Calculated properties

Sr₃Ag₂In₉ [No. 12], neutral In self-interstitial, 28-site supercell, all Δμ = 0 relative to the elemental phases
functional: PET-OMAD-S (machine-learned potential)
formation energy: 1.2 eV

NpSi₃ [No. 123], neutral Si vacancy defect (site 2 of 2), supercell of 32 atoms, under silicon-rich conditions
functional: MS1
remark: doubtful: it includes the strain energy of another functional's geometry
formation energy: 1.5 eV

Zr₄ZnC₂Bi [No. 187], neutral C vacancy defect, 32-site supercell, all Δμ = 0 relative to the elemental phases
functional: hybrid DFT (HSE06)
remark: doubtful: it includes the strain energy of another functional's geometry
formation energy: 3.0 eV

CaLaCo4 [F-43m], neutral Co-on-Ca antisite, 24-atom cell, from the pure elements
functional: SevenNet-0 (machine-learned potential)
formation energy: 0.7 eV

Al2SSe2 [I41md], neutral S vacancy, 30-atom cell, from the pure elements
functional: rev-vdW-DF2
remark: doubtful: it includes the strain energy of another functional's geometry
formation energy: 3.4 eV

GeSi7 [P2/c], neutral Si vacancy (site 4 of 4), 32-atom cell, Si-rich
functional: MS0
remark: doubtful: it includes the strain energy of another functional's geometry
formation energy: 4.6 eV

HBiSe2O6 [Cmc21], neutral O vacancy (site 3 of 4), 60-atom cell, from the pure elements
functional: optB86b-vdW
remark: doubtful: it includes the strain energy of another functional's geometry
formation energy: 2.4 eV

Hf₂TiC₃ [No. 164], neutral Hf antisite on the Ti site, 48-site supercell, all Δμ = 0 relative to the elemental phases
functional: hybrid DFT (HSE06)
remark: doubtful: it includes the strain energy of another functional's geometry
formation energy: -0.2 eV

ordered Hf₁.₅Ti₀.₅CN [No. 123], neutral N antisite on the C site (next to 6 Hf), 32-site supercell, all Δμ = 0 relative to the elemental phases
functional: hybrid DFT (HSE06)
remark: doubtful: it includes the strain energy of another functional's geometry
formation energy: -1.5 eV

ordered Hf₀.₅Zr₀.₅S₀.₅Se₁.₅ [No. 10], neutral Se vacancy defect (site 3 of 3), 24-site supercell, all Δμ = 0 relative to the elemental phases
functional: rVV10
formation energy: 3.5 eV

Ag₅Cu₂ [No. 12], neutral Ag self-interstitial, supercell of 35 atoms, under copper-rich conditions
functional: r2SCAN+SOC
remark: doubtful: it includes the strain energy of another functional's geometry
formation energy: 2.4 eV

ordered Rb₀.₅K₀.₅IO₃ [No. 6], neutral O vacancy defect (1-fold site), 30-site supercell, all Δμ = 0 relative to the elemental phases
functional: AM05
remark: doubtful: it includes the strain energy of another functional's geometry
formation energy: 0.8 eV

La₂Pd₃Zn₄Al [No. 115], neutral Pd antisite on the Zn site (site 2 of 3), 30-site supercell, all Δμ = 0 relative to the elemental phases
functional: PET-MAD-S 1.6 (machine-learned potential)
formation energy: -0.1 eV

Si [No. 17], neutral single vacancy (site 5 of 7), 72-site supercell, all Δμ = 0 relative to the elemental phases
functional: BEEF-vdW
remark: doubtful: it includes the strain energy of another functional's geometry
formation energy: 3.4 eV

YSc2S3 [P-3m1], neutral H interstitial, 24-atom cell, from the pure elements
functional: DFT-PBEsol
formation energy: 0.3 eV

NbTi₂C₃ [No. 164], neutral C vacancy defect (next to 3 Nb and 3 Ti), 24-site supercell, all Δμ = 0 relative to the elemental phases
functional: hybrid DFT (HSE06)
remark: doubtful: it includes the strain energy of another functional's geometry
formation energy: 0.8 eV

Ru₄IrNiAl₄ [No. 99], neutral Ir vacancy defect, 40-site supercell, all Δμ = 0 relative to the elemental phases
functional: DFT (r2SCAN)
formation energy: 1.3 eV

ordered SrZr₀.₅Ti₀.₅O₃ [No. 12], neutral Ti antisite on the Zr site, 40-site supercell, all Δμ = 0 relative to the elemental phases
functional: vdW-DF-cx
remark: doubtful: it includes the strain energy of another functional's geometry
formation energy: 0.7 eV

InAlO₃ [No. 146], neutral Al vacancy defect (site 1 of 2), 40-site supercell, all Δμ = 0 relative to the elemental phases
functional: r2SCAN-L
remark: doubtful: it includes the strain energy of another functional's geometry
formation energy: 12.2 eV

Zr3TaN4 [R-3m], neutral Zr vacancy (site 1 of 2), 32-atom cell, from the pure elements
functional: MACE-MPA-0 (machine-learned potential)
formation energy: 2.9 eV

Nb₇Pt [No. 166], neutral Nb vacancy defect (site 3 of 3), supercell of 32 atoms, under platinum-rich conditions
functional: DFT (r2SCAN)
formation energy: 3.3 eV

Ir₃CoSi₂ [No. 26], neutral Co antisite on the Ir site (next to 8 Ir and 5 Si), 24-site supercell, all Δμ = 0 relative to the elemental phases
functional: DFT-PBEsol
formation energy: 0.0 eV

BaCuZn₂ [No. 166], neutral interstitial C, 32-site supercell, all Δμ = 0 relative to the elemental phases
functional: hybrid DFT (HSE06)
remark: doubtful: it includes the strain energy of another functional's geometry
formation energy: 2.3 eV

ordered Cd₀.₄Zn₀.₆S₀.₆Se₀.₄ [No. 8], neutral S vacancy defect (next to 1 Cd and 3 Zn), 30-site supercell, all Δμ = 0 relative to the elemental phases
functional: hybrid DFT (HSE06)
formation energy: 3.4 eV